First-principles data

| formula | case | theory | remark | thermodynamic transition level (+2/+1) with respect to the valence band maximum of orthorhombic HfO₂ [eV] |
|---|---|---|---|---|
| near-interface V_O–H defect in the o-HfO₂(100)/a-SiO₂ stack | 0.7 Å deep in the o-phase HfO₂, relative to interface 1 | DFT (r2SCAN) | one site in one model; a metastable level in HSE06; the passivant doesn't stay bonded at the defect; its depth differs with its charge; the same calculation in HSE06 missed its lab check | 0.93 |